Compound  Space group  Method  Enthalpy of formation [eV/atom]
Pb4FeSb6S14  P21/c  DFT (r2SCAN)  -0.44
Ti5Bi  Cmmm  DFT (r2SCAN)  -0.11
Mg8Au2Ga  Immm  DFT (r2SCAN)  -0.33
Mg4Pd5Sb4  R3m  DFT (r2SCAN)  -0.64